crystal & symmetry & theory & result \\
\hline
RhPtB & Pmn2_1 & r2SCAN & C11 336 GPa; C12 208 GPa; C13 193 GPa; C22 324 GPa; C23 233 GPa; C33 341 GPa \\
Na2Te2O7 & Imma & r2SCAN & C44 89.9 GPa; C55 70.4 GPa; C66 96.4 GPa \\
Sr2PdCuSb2 & P-6m2 & r2SCAN+rVV10 & C11 127 GPa; C12 66.3 GPa; C13 26.5 GPa; C33 76.3 GPa; C44 29.6 GPa \\
LaMgAu2Al2 & P-3m1 & r2SCAN & C11 173 GPa; C12 81.3 GPa; C13 47.9 GPa; C33 124 GPa; C44 35.6 GPa; C14 -1.3 GPa \\
HfVFe & Imma & r2SCAN & C44 76.5 GPa; C55 88.1 GPa; C66 71.5 GPa \\
perovskite TmVO3 & - & r2SCAN+U & C11 389 GPa; C12 151 GPa; C13 168 GPa; C22 305 GPa; C23 124 GPa; C33 317 GPa \\
FeTe & Cmme & r2SCAN+rVV10 & C11 72.5 GPa; C12 10.0 GPa; C13 11.9 GPa; C22 57.8 GPa; C23 11.6 GPa; C33 29.9 GPa \\
Sr4LaFe4CrO15 & Cm & r2SCAN+U & C44 85.0 GPa; C55 91.0 GPa; C66 95.0 GPa; C15 21.5 GPa; C25 -6.7 GPa; C35 -0.9 GPa \\
MnRu5Al6 & Immm & r2SCAN & C44 138 GPa; C55 107 GPa; C66 127 GPa \\
AgCoPO4 & P-1 & r2SCAN+U & C45 -4.1 GPa; C46 -2.4 GPa; C56 3.7 GPa \\
V3AlC2 & P6_3/mmc & r2SCAN & C11 431 GPa; C12 89.9 GPa; C13 116 GPa; C33 389 GPa; C44 168 GPa \\
Y5Ag & C2/m & r2SCAN & C44 32.7 GPa; C55 25.5 GPa; C66 28.5 GPa; C15 -4.8 GPa; C25 -3.3 GPa; C35 11.1 GPa \\
NiNF & P-3m1 & r2SCAN+rVV10 & C11 196 GPa; C12 62.1 GPa; C13 36.0 GPa; C33 76.9 GPa; C44 27.9 GPa; C14 1.2 GPa \\
K3Fe2Se4 & Pnma & r2SCAN+rVV10 & C11 41.4 GPa; C12 14.9 GPa; C13 17.1 GPa; C22 46.4 GPa; C23 14.9 GPa; C33 40.9 GPa \\
NdPdGe2 & Cmcm & r2SCAN & C44 39.2 GPa; C55 37.3 GPa; C66 49.6 GPa \\
Ca6Pt2N & P2_1/c & r2SCAN & C46 -1.1 GPa \\
FeRuP & Pnma & r2SCAN & C11 373 GPa; C12 142 GPa; C13 173 GPa; C22 338 GPa; C23 116 GPa; C33 365 GPa \\
La6Bi2SbSe3 & C2/m & r2SCAN+rVV10 & C11 146 GPa; C12 20.6 GPa; C13 23.3 GPa; C22 109 GPa; C23 63.3 GPa; C33 104 GPa \\
C22H30O4S2Si2 & P-1 & r2SCAN+rVV10 & C24 1.2 GPa; C25 -2.3 GPa; C26 -7.6 GPa; C34 0.5 GPa; C35 1.1 GPa; C36 -1.2 GPa \\
Nb11W5 & Pm-3m & r2SCAN & C11 312 GPa; C12 165 GPa; C44 27.0 GPa \\
La2Cu & I4/mmm & r2SCAN & C11 75.3 GPa; C12 26.4 GPa; C13 26.4 GPa; C33 57.8 GPa; C44 22.4 GPa; C66 15.6 GPa \\
Sr5Ca3Te8 & R-3m & r2SCAN+rVV10 & C11 69.0 GPa; C12 19.4 GPa; C13 26.6 GPa; C33 62.2 GPa; C44 32.3 GPa; C14 -10.3 GPa \\
C12H10Cl2HgN4 & P-1 & r2SCAN+rVV10 & C44 5.7 GPa; C55 7.9 GPa; C66 8.1 GPa; C14 -0.4 GPa; C15 4.2 GPa; C16 -0.6 GPa \\
C7H6Br2N4Zn & P2_1/c & r2SCAN+rVV10 & C44 4.8 GPa; C55 11.1 GPa; C66 5.0 GPa; C15 -3.9 GPa; C25 2.2 GPa; C35 -8.1 GPa \\
Y2MoMnSi2C & Cm & r2SCAN & C46 3.5 GPa \\
Zr2CuGe4 & Cmcm & r2SCAN & C44 89.9 GPa; C55 103 GPa; C66 90.2 GPa \\
LaRu2Al5 & Immm & r2SCAN & C11 125 GPa; C12 87.0 GPa; C13 53.9 GPa; C22 170 GPa; C23 87.0 GPa; C33 118 GPa \\
IrPdB & Fdd2 & r2SCAN & C11 336 GPa; C12 173 GPa; C13 231 GPa; C22 412 GPa; C23 159 GPa; C33 366 GPa \\
ZnIn2SeS3 & P2/m & r2SCAN+rVV10 & C44 12.7 GPa; C55 13.6 GPa; C66 29.2 GPa; C15 3.2 GPa; C25 -3.0 GPa; C35 0.3 GPa \\
BaMo(PO4)2 & P-3 & r2SCAN+U & C15 -0.4 GPa \\
Ba4Ru3O10 & Cmce & r2SCAN & C11 185 GPa; C12 77.0 GPa; C13 68.4 GPa; C22 187 GPa; C23 78.9 GPa; C33 160 GPa \\
Sr2BiNiO6 & I4/m & r2SCAN+U & C11 223 GPa; C12 91.7 GPa; C13 94.6 GPa; C33 178 GPa; C44 48.1 GPa; C66 86.1 GPa \\